According to hybrid DFT (HSE06), Ag5Ca in F-43m has a density of states within about 0.4 eV of the Fermi level of 0.313 states/eV per atom.